{"compound": "monoclinic EuFMoO4", "space_group": "P2_1/c", "system": "(001) slab, top layer O, then F (out of OF), O (out of OF) and Mo", "method": "DFT-r2SCAN", "surface energy [J m-2]": 0.59}
{"compound": "Sc2Zr2O7", "space_group": "C2/m", "system": "(001) surface, ending in half a plane of Sc over 2 O", "method": "DFT-r2SCAN", "surface energy [J m-2]": 0.90}
{"compound": "chiolite (Al3F14Na5)", "system": "(100) slab, top layer 2 Na, then a half-occupied layer of F and 2 F", "method": "DFT-r2SCAN", "surface energy [J m-2]": 0.69}
{"compound": "monoclinic BiGdO4", "space_group": "P2_1/c", "system": "(001) slab, top layer O, then GdO", "method": "DFT-r2SCAN", "surface energy [J m-2]": 1.19}
{"compound": "monoclinic ordered Sc2Te0.5Se0.5", "space_group": "P2_1/m", "system": "(10-1) slab, top layer Te, then Sc", "method": "DFT-r2SCAN", "surface energy [J m-2]": 0.65}
{"compound": "orthorhombic KNb3O8", "space_group": "Cmcm", "system": "(100) slab, top layer KNb3O8, then KNb3O8", "method": "DFT-r2SCAN", "surface energy [J m-2]": 0.80}
{"compound": "Ca2In", "space_group": "Pnma", "system": "(101) surface, ending in Ca over In and Ca", "method": "DFT-r2SCAN", "surface energy [J m-2]": 0.72}
{"compound": "half-Heusler HfPdSn", "system": "(110) slab, top layer HfPdSn, then HfPdSn", "method": "DFT-r2SCAN", "surface energy [J m-2]": 1.87}
{"compound": "orthorhombic GaHo3O6", "space_group": "Cmc2_1", "system": "(010) slab, top layer 2 O, then O", "method": "DFT-r2SCAN", "surface energy [J m-2]": 1.95}
{"compound": "L10 GaTi", "space_group": "P4/mmm", "system": "(110) slab, top layer GaTi, then GaTi", "method": "DFT-r2SCAN", "surface energy [J m-2]": 1.59}
{"compound": "HfCo3B2", "space_group": "P6/mmm", "system": "(10-11) surface, ending in half a plane of Co over B", "method": "DFT-r2SCAN", "surface energy [J m-2]": 3.10}
{"compound": "monoclinic LaOSr", "space_group": "C2/m", "system": "(20-1) slab, top layer O, then SrLa", "method": "r2SCAN+rVV10", "surface energy [J m-2]": 0.55}
{"compound": "tetragonal Al7Si5U4", "space_group": "I4/mmm", "system": "(112) slab, top layer Al7Si5U4, then Al7Si5U4", "method": "DFT-r2SCAN", "surface energy [J m-2]": 1.32}
{"compound": "AgCl6Cs2Sb double perovskite", "system": "(110) slab, top layer a half-occupied layer of Cl, then Cs2AgSbCl2", "method": "r2SCAN+rVV10", "surface energy [J m-2]": 0.29}
{"compound": "TiGa2", "space_group": "I41/amd", "system": "(116) surface, ending in TiGa2 over TiGa2", "method": "DFT-r2SCAN", "surface energy [J m-2]": 1.26}
{"compound": "rhombohedral Bi2Ti3", "space_group": "R-3m", "system": "(10-11) slab, top layer Bi, then Ti", "method": "DFT-r2SCAN", "surface energy [J m-2]": 0.91}
{"compound": "tetragonal Cd2CuGaTe4", "space_group": "I-42m", "system": "(001) slab, top layer a half-occupied layer of Cd, then 2 Te", "method": "r2SCAN+rVV10", "surface energy [J m-2]": 0.54}
{"compound": "monoclinic C8H10K2N2Zn", "space_group": "C2/c", "system": "(100) slab, top layer a half-occupied layer of K, then H", "method": "r2SCAN+rVV10", "surface energy [J m-2]": 0.23}
{"compound": "monoclinic SbSe6Te2", "space_group": "C2/m", "system": "(40-1) slab, top layer Se, then Te, Se, Se and Sb", "method": "r2SCAN+rVV10", "surface energy [J m-2]": 0.42}
{"compound": "monoclinic Ca2NiZn", "space_group": "P2_1/m", "system": "(100) slab, top layer Zn, then Ca", "method": "DFT-r2SCAN", "surface energy [J m-2]": 0.70}
{"compound": "tetragonal AsNb3", "space_group": "P4_2/n", "system": "(001) slab, top layer 2 Nb, then NbAs", "method": "DFT-r2SCAN", "surface energy [J m-2]": 2.29}
{"compound": "orthorhombic Rb2Se2Te", "space_group": "Cmc2_1", "system": "(010) slab, top layer Rb, then Rb and 2 Se", "method": "r2SCAN+rVV10", "surface energy [J m-2]": 0.31}
{"compound": "monoclinic Co5Ni2", "space_group": "C2/m", "system": "(100) slab, top layer a half-occupied layer of Co, then Ni, Co and Co", "method": "DFT-r2SCAN", "surface energy [J m-2]": 2.77}
{"compound": "löllingite (As2Fe)", "system": "(101) slab, top layer As, then Fe", "method": "DFT-r2SCAN", "surface energy [J m-2]": 1.39}
{"compound": "Sc5As4Te", "space_group": "Immm", "system": "(011) surface, ending in half a plane of Te over Sc", "method": "DFT-r2SCAN", "surface energy [J m-2]": 0.78}
{"compound": "Al4Cr2O9", "space_group": "P-3c1", "system": "(0001) surface, ending in Al over 3 O", "method": "r2SCAN+U", "surface energy [J m-2]": 1.83}
{"compound": "corderoite (Cl2Hg3S2)", "system": "(100) slab, top layer a half-occupied layer of Cl, then a half-occupied layer of Hg, a half-occupied layer of Cl and Hg", "method": "r2SCAN+rVV10", "surface energy [J m-2]": 0.41}
{"compound": "C8H12Cu2O8P2", "space_group": "P21/c", "system": "(001) surface, ending in H (out of H2P) over H (out of HO), HO, half a plane of C, O (out of HO), HP (out of H2P) and CH", "method": "r2SCAN+rVV10", "surface energy [J m-2]": 0.50}
{"compound": "triclinic As2F12Pd", "space_group": "P-1", "system": "(01-1) slab, top layer F, then F and F", "method": "r2SCAN+rVV10", "surface energy [J m-2]": 0.28}
{"compound": "Pt7Zn12", "space_group": "Pbam", "system": "(110) surface, ending in Zn over Pt, half a plane of Zn, Pt, Zn, Pt, Zn, half a plane of Zn, PtZn2 and Zn", "method": "DFT-r2SCAN", "surface energy [J m-2]": 1.26}
{"compound": "tetragonal AgCa4Mg3", "space_group": "P4/mmm", "system": "(100) slab, top layer a half-occupied layer of Ca, then Mg3Ag", "method": "DFT-r2SCAN", "surface energy [J m-2]": 0.80}
{"compound": "cubic Ba2LiO6Os", "space_group": "Fm-3m", "system": "(100) slab, top layer a half-occupied layer of Ba, then O", "method": "DFT-r2SCAN", "surface energy [J m-2]": 1.03}